According to binary-encounter-Bethe (BEB) theory on G0W0 levels//ωB97X-D3(BJ), gaseous Co(CO)2(NO)(N2) (name: dicarbonyl(dinitrogen)(nitrosyl)cobalt) (remark: not checked against measurements; spin-contaminated) has a total cross section for ionization by electron impact at 70 eV of 15.4 Å², a total cross section for ionization by electron impact at 100 eV of 16.1 Å², a total cross section for ionization by electron impact at 200 eV of 14.3 Å², a total cross section for ionization by electron impact at 500 eV of 9.32 Å² and a total cross section for ionization by electron impact at 1000 eV of 5.92 Å².
At the binary-encounter-Bethe (BEB) theory on G0W0 levels//ωB97X-D3(BJ) level, gaseous Ru(dmbd)(CO)3 (name: tricarbonyl(2,3-dimethylbutadiene)ruthenium) (remark: not checked against measurements) shows a total cross section for ionization by electron impact at 70 eV of 31.1 Å², a total cross section for ionization by electron impact at 100 eV of 30.7 Å², a total cross section for ionization by electron impact at 200 eV of 25.0 Å², a total cross section for ionization by electron impact at 500 eV of 15.0 Å² and a total cross section for ionization by electron impact at 1000 eV of 9.15 Å².
At the binary-encounter-Bethe (BEB) theory on G0W0 levels//ωB97X-D3(BJ) level, gaseous Sb4 (name: tetraantimony) (remark: not checked against measurements) shows a total cross section for ionization by electron impact at 70 eV of 21.0 Å², a total cross section for ionization by electron impact at 100 eV of 18.4 Å², a total cross section for ionization by electron impact at 200 eV of 12.7 Å², a total cross section for ionization by electron impact at 500 eV of 6.67 Å² and a total cross section for ionization by electron impact at 1000 eV of 3.87 Å².
At the binary-encounter-Bethe (BEB) theory on G0W0 levels//ωB97X-D3(BJ) level, gaseous Se(OMe)2 (name: dimethoxoselenium) (remark: not checked against measurements) shows a total cross section for ionization by electron impact at 70 eV of 13.6 Å², a total cross section for ionization by electron impact at 100 eV of 13.4 Å², a total cross section for ionization by electron impact at 200 eV of 10.8 Å², a total cross section for ionization by electron impact at 500 eV of 6.39 Å² and a total cross section for ionization by electron impact at 1000 eV of 3.89 Å².
At the binary-encounter-Bethe (BEB) theory on G0W0 levels//ωB97X-D3(BJ) level, gaseous Se(OH) (name: hydroxoselenium) (remark: not checked against measurements) shows a total cross section for ionization by electron impact at 70 eV of 6.25 Å², a total cross section for ionization by electron impact at 100 eV of 6.00 Å², a total cross section for ionization by electron impact at 200 eV of 4.70 Å², a total cross section for ionization by electron impact at 500 eV of 2.73 Å² and a total cross section for ionization by electron impact at 1000 eV of 1.65 Å².
According to binary-encounter-Bethe (BEB) theory on G0W0 levels//ωB97X-D3(BJ), gaseous ScMe3 (name: trimethylscandium) (remark: not checked against measurements) has a total cross section for ionization by electron impact at 70 eV of 14.9 Å², a total cross section for ionization by electron impact at 100 eV of 14.3 Å², a total cross section for ionization by electron impact at 200 eV of 11.1 Å², a total cross section for ionization by electron impact at 500 eV of 6.37 Å² and a total cross section for ionization by electron impact at 1000 eV of 3.84 Å².
According to binary-encounter-Bethe (BEB) theory on G0W0 levels//ωB97X-D3(BJ), gaseous InH2(iPr) (name: dihydrido(isopropyl)indium) (remark: not checked against measurements) has a total cross section for ionization by electron impact at 70 eV of 14.5 Å², a total cross section for ionization by electron impact at 100 eV of 14.0 Å², a total cross section for ionization by electron impact at 200 eV of 11.2 Å², a total cross section for ionization by electron impact at 500 eV of 6.63 Å² and a total cross section for ionization by electron impact at 1000 eV of 4.06 Å².
According to binary-encounter-Bethe (BEB) theory on G0W0 levels//ωB97X-D3(BJ), gaseous YOCl (name: chlorooxoyttrium) (remark: not checked against measurements) has a total cross section for ionization by electron impact at 70 eV of 11.0 Å², a total cross section for ionization by electron impact at 100 eV of 10.6 Å², a total cross section for ionization by electron impact at 200 eV of 8.32 Å², a total cross section for ionization by electron impact at 500 eV of 4.86 Å² and a total cross section for ionization by electron impact at 1000 eV of 2.94 Å².
According to binary-encounter-Bethe (BEB) theory on G0W0 levels//ωB97X-D3(BJ), gaseous OsF3 (name: osmium trifluoride) (remark: not checked against measurements) has a total cross section for ionization by electron impact at 70 eV of 8.46 Å², a total cross section for ionization by electron impact at 100 eV of 8.82 Å², a total cross section for ionization by electron impact at 200 eV of 7.85 Å², a total cross section for ionization by electron impact at 500 eV of 5.08 Å² and a total cross section for ionization by electron impact at 1000 eV of 3.21 Å².
According to binary-encounter-Bethe (BEB) theory on G0W0 levels//ωB97X-D3(BJ), gaseous IrF2 (name: iridium difluoride) (remark: not checked against measurements) has a total cross section for ionization by electron impact at 70 eV of 8.24 Å², a total cross section for ionization by electron impact at 100 eV of 8.42 Å², a total cross section for ionization by electron impact at 200 eV of 7.29 Å², a total cross section for ionization by electron impact at 500 eV of 4.63 Å² and a total cross section for ionization by electron impact at 1000 eV of 2.90 Å².
At the binary-encounter-Bethe (BEB) theory on G0W0 levels//ωB97X-D3(BJ) level, gaseous Zn(OiPr)2 (name: diisopropoxozinc) (remark: not checked against measurements) shows a total cross section for ionization by electron impact at 70 eV of 23.1 Å², a total cross section for ionization by electron impact at 100 eV of 23.1 Å², a total cross section for ionization by electron impact at 200 eV of 19.2 Å², a total cross section for ionization by electron impact at 500 eV of 11.9 Å² and a total cross section for ionization by electron impact at 1000 eV of 7.42 Å².
At the binary-encounter-Bethe (BEB) theory on G0W0 levels//ωB97X-D3(BJ) level, gaseous SnMe2(NH2)2 (name: diamidodimethyltin) (remark: not checked against measurements) shows a total cross section for ionization by electron impact at 70 eV of 16.4 Å², a total cross section for ionization by electron impact at 100 eV of 15.7 Å², a total cross section for ionization by electron impact at 200 eV of 12.3 Å², a total cross section for ionization by electron impact at 500 eV of 7.07 Å² and a total cross section for ionization by electron impact at 1000 eV of 4.25 Å².